Computed values

When monolayer SnSe supported on Mg(10-10) is calculated with r2SCAN+rVV10 with HSE06 band edges (remark: this method failed a lab check: a barrier's change between two contacts, against spectra), the electron barrier is 0.386 eV and the hole barrier is 1.159 eV.

When HfRh deposited on Ge(110) is calculated with r2SCAN with HSE06 band edges (remark: this method failed its lab check), the electron barrier is 0.52 eV and the hole barrier is 0.13 eV.

We ran r2SCAN with HSE06 band edges on AuIn2 on O-terminated diamond(001) (remark: this method failed its lab check) and found that its electron barrier is 2.76 eV and its hole barrier is 2.54 eV.

When Pm-3m LuMg(110) on Pnma Ca3SiO(001) is calculated with r2SCAN+rVV10 with HSE06 band edges (remark: this method failed a lab check: a barrier's change between two metals on one substrate), the electron barrier is 0.75 eV and the hole barrier is -0.20 eV.